Calculated properties

Crystal  Symmetry  Case  Theory  Remark  Result
the reaction CoCp(CO)2* → Co(CO)2* + (Cp)* on Si-terminated CoSi2(111) precovered with 3.4 (Cp) per nm²  -  1.49 nm² cell  harmonic transition-state theory on RPBE//rev-vdW-DF2  the barrier may be far too high, as the path may not begin at the reactant's lowest pose; the layer rearranges into a higher form than its reference, and a lower one may exist; the search may have missed a lower arrangement of the layer; DFT didn't follow the whole path; may be too fast, as any rise to the separated fragments isn't counted; the reactant is unbound in this method, so this means little  log₁₀ of the forward rate constant k_f (s⁻¹) at 200 °C -17.5; log₁₀ of the forward rate constant k_f (s⁻¹) at 300 °C -12.3; log₁₀ of the forward rate constant k_f (s⁻¹) at 400 °C -8.7
amorphous indium gallium zinc oxide with an atomic ratio of In:Ga:Zn = 2:3:1  -  Ga atom (bonded to 4 O; 3.52 Å from the defect) at an O vacancy (charge 0; the missing O was bonded to 2 Ga and 1 Zn; nearest metals Ga at 0.9 Å, Ga at 2.0 Å, Zn at 2.2 Å, Zn at 2.9 Å and Ga at 3.2 Å)  LAK on r2SCAN geometries  such values missed their lab check; a learned potential made the glass; includes a lasting rearrangement of the glass  NQCC C_Q for Ga-71 18.8 MHz
adsorbate-free MgO(100)  -  ligand transfer O* + BF3 → O-BF2* + F*, which hands F to a top Mg atom (originally bonded to 5 O), cell area 1.41 nm²  rev-vdW-DF2//r2SCAN+rVV10  not checked against measurements; a lower path may exist; the saddle may be that of another motion  activation energy from the adsorbed state 2.05 eV; E_TS relative to the separated reactants 0.10 eV; activation energy of the reverse reaction 0.05 eV
Al(C2H5)2 adsorbate on NiAl(100), Al-terminated  -  -  rev-vdW-DF2  this method missed its lab check  formation energy referenced to solid Al and gas-phase CH4 and H2 1.42 eV
hydroxylated β-Ga2O3(010), with 5.8 terminal OH and 5.8 bridging OH per nm²  -  reaction O-H* + ZnEt2 → O-ZnEt* + C2H6 (first ligand exchange), simulation cell of area 1.37 nm²  r2SCAN+rVV10  charges from the smooth valence density  net Bader charge of the reacting H at the TS 0.49 e; net Bader charge of the reacting Zn at the TS 1.00 e; net Bader charge of the reacting C at the TS -0.34 e
monoclinic HfO2  P21/c  Sc on Hf's site next to a vacancy of O, on the O site with 4 Hf neighbours at a mean 2.20 Å, net spin 0 μB at charge -1 and 1 μB at charge -2  HISS  the pair isn't bound at some charges; such barriers missed their lab check, and real ones can be far lower  classical barrier for electron capture at charge state -1 (configuration-coordinate diagram) 0.09 eV
Rh  Fm-3m  in tension along [211], other stresses relaxed  r²SCAN  run without spin, though a magnetic state lies lower at the highest stress  min. phonon freq. (7.5% tensile strain, small-supercell q-points, excl. Γ acoustic modes, imaginary if < 0) 0.81 THz
titanium-doped α-Ga2O3 (R-3c), 3.12% Ga-site substitution, 1.3×10²¹ cm⁻³  -  neutral-dopant supercell, cell held at the pristine r2SCAN lattice, point symmetry 1 at the site, spin-orbit coupling omitted  TASK on r2SCAN geometries  not checked against measurements; another form is close in energy, and other methods may prefer it; one dopant per cell can't show mixed charge states  number of delocalized host-band carriers per dopant atom 0.00
reactant complex of the gas-phase ligand exchange NiCp(NO) + AlCl3 → NiCl(NO) + AlCpCl2  -  total electron spin 0  r2SCAN-D4//ωB97X-D3(BJ)  not checked against measurements; spin-contaminated  ΔH_298 with respect to the isolated reactants -46.5 kJ mol⁻¹
wurtzite aluminum nitride  -  Ca replacing Al adjacent to O replacing N, defect charge +1, electron spin 1/2, point symmetry ~C1  DD-PBE0 on HSE06 geometries  -  total spin-up minus spin-down population of the Al atoms 0.00 electrons; total spin-up minus spin-down population of the Ca atoms 0.05 electrons; total spin-up minus spin-down population of the N atoms 0.95 electrons; total spin-up minus spin-down population of the O atoms 0.00 electrons
ZrSiO4  I41/amd  Re on Si's site  DD-RSH-CAM  spin-orbit coupling matters here, and is left out; less sure for a partly filled d or f shell; an unsure finite-size correction; the carriers may be the host's own; a charge may not be stable  transition level (−3/−5) above E_v 6.95 eV; transition level (−3/−5) below E_c 1.04 eV
nickel disilicide  #225  Pt replacing Si  r²SCAN  -  q_Bader(Pt) -0.98 e; Pt magnetic moment 0 μ_B; Ω_rel -1.5 Å3; shortest platinum-silicon distance 2.56 Å; shortest platinum-nickel distance 2.57 Å
amorphous indium gallium zinc oxide with an atomic ratio of In:Ga:Zn = 5:1:3  -  O atom (neighbours Zn at 1.98 Å (which has 4 O), In at 2.19 Å (5 O), In at 2.30 Å (4 O), In at 2.34 Å (6 O); 3.65 Å from the defect) at an O vacancy (charge 0; the missing O was bonded to 2 In and 2 Zn; nearest metals Zn at 1.5 Å, In at 1.9 Å, In at 2.0 Å, Zn at 2.9 Å and Zn at 3.5 Å), convolved with a 1 eV broadening function, energies calibrated on the observed peak of ZnO  LAK with a full core hole on r2SCAN geometries  such values missed their lab check; a learned potential made the glass; the structure isn't a minimum in HSE06  photon energy at which the O K-edge absorption cross section first reaches 0.25 Mb 531.09 eV; centroid energy of the O K-edge absorption spectrum between 528 and 548 eV 537.96 eV; O K-edge XAS peak position (1st of 3 peaks) 532.5 eV; photon energy of O K-edge absorption peak 2 of 3 536.7 eV; O K-edge absorption peak energy (3rd of 3 peaks) 543.4 eV
clean, distorted cubic TaN(100) surface  -  surface Ta atom (bonded to 5 N, and to C of the adsorbate; 0.5 Å below the adsorbate-free surface's top heavy atom; one of 4 alike) beside intact adsorbed MgCp2, surface concentration Γ = 0.65 nm⁻²  r2SCAN ΔSCF on r2SCAN+rVV10 geometries  its lab check passed, but had no case like this; the thin slab distorts; the surface is metastable, as it has a lower form; partly dissociated, with a bond stretched by over 18%; the slab is probably too thin, so it may be 0.4 eV off  Ta 4f7/2 binding energy shift relative to the substrate peak -0.27 eV; initial-state component of the Ta 4f7/2 binding energy shift with respect to the substrate line -0.40 eV; Ta 4f7/2 XPS shift due to final-state effects, measured from the substrate's own peak 0.13 eV
transition state for diffusion of O into the Al-terminated θ-CuAl2(001) surface  -  the weakest-bound atom of a 5.5 O atoms/nm² adlayer (4 per cell), others kept on the surface, between its most stable site within 2.15 Å below the surface and that 2.15–5 Å deep  rev-vdW-DF2  -  frozen-host vibration frequency of the oxygen atom for the softer of its two modes transverse to the path 267 cm-1; upper transverse-mode frequency of oxygen in the rigid-lattice approximation 559 cm-1
amorphous Ga-Zn-O with Ga:Zn = 2:1  -  Ga atom (bonded to 5 O at 1.87 to 2.04 Å), defect-free quenched configuration #5  r2SCAN with semicore states  such values missed their lab check; a learned potential made the glass  NQCC C_Q for Ga-71 16.9 MHz
Si(111)-2×2 with adatoms plus rest atoms, clean  -  C atom (in CH3; bonded to 3 H, and to Si of the surface) of reacted AlMe3 (split into C2H6Al (on Si) and CH3 (on Si)), surface concentration Γ = 0.65 nm⁻²  PBEsol ΔSCF on r2SCAN+rVV10 geometries  not checked against measurements; the real surface's full reconstruction is left out; other products may be lower  C 1s XPS chemical shift vs. gas-phase Al(CH3)3 (its C bonded to 3 H and Al) -0.94 eV
hexagonal lanthana  -  O self-interstitial, net magnetization 0 μB (q = 0), 1 μB (q = -1), metastable geometry for q = 0  HISS  a lower electronic state was found; one charge is never the lowest (negative U); such values missed their lab check  lattice relaxation energy in charge state 0, starting from the relaxed structure of charge state -1 3.43 eV
V_O near the a-Al2O3/1L-WSe2 interface  -  5.5 Å from interface 2 in a-Al2O3, coordinated by 3 Al  HISS  one site in one model; a metastable level in HSE06; the same calculation in HSE06 missed its lab check  Fermi level at the +1/0 charge-state crossover, relative to the monolayer WSe2 VBM 1.05 eV
bare rutile GeO2(110)  -  etch step *GeBr2 + HBr(g) → *GeBr2-Br + H (on 1 O) (HBr splitting its H-Br bond; once the site has reacted with 2 HBr), 1.07 nm² cell  r2SCAN+rVV10  not checked against measurements; sensitive to the slab's thickness  activation energy from the adsorbed state 1.08 eV; E_TS (relative to separated reactants) 0.55 eV; overall energy barrier (largest rise from any state to a later one) 1.08 eV
O interstitial in amorphous In-Ga-Zn-O (In:Ga:Zn = 3:1:1)  -  at a site where it sits at charge 0 as a peroxide ion, one O bonded to In at 2.26, 2.29 and 2.31 Å, the other O to In at 2.27 and 2.28 Å, E_F at the CBM, referenced to ½O2  HSE06  a learned potential made the glass; not checked against measurements, and a related check on crystals missed; one site in one model; includes a lasting rearrangement of the glass  E_form, charge state -2 0.06 eV
amorphous In-Ga oxide (In:Ga = 1:5)  -  O atom (bonded to 4 Ga; 3.96 Å from the defect) at interstitial H (charge +1; as a hydroxyl; nearest metals Ga at 2.3 Å, Ga at 2.5 Å, Ga at 2.6 Å, Ga at 2.7 Å and Ga at 2.9 Å)  HSE06 on r2SCAN geometries  such values missed their lab check; a learned potential made the glass  nuclear quadrupole coupling constant C_Q of ¹⁷O -2.43 MHz
individual In atom on the (100) surface of Cu  -  -  PBEsol  the same calculation in r2SCAN+rVV10 missed its lab check on barriers  ΔE_hop, easy direction 0.279 eV; barrier for replacement of a surface-layer atom by the adatom (exchange process) 0.912 eV
Si dangling bond back-bonded to two Si and one O near the HfSiO4/Si(001) interface  -  0.7 Å into the Si from interface 1, the upper (001) face of Si against HfSiO4, total charge 0, reaction: Si-H + HCl → Si-Cl + H2  r2SCAN+rVV10 + transition-state theory with a kT/h prefactor  one path at one site in one model; not checked against measurements  order of magnitude, log10(k/s⁻¹), of the forward rate with zero-point vibrational energy correction at 125 °C 4.4; order of magnitude, log10(k/s⁻¹), of the forward rate with zero-point vibrational energy correction at 400 °C 8.1